Simulation summary

Crystal; Symmetry; Functional; V/N [Å³ per atom]
InGa5P5Sb; P3m1; DFT-PBE; 23.6
B1 HfC; -; DFT-PBE; 12.5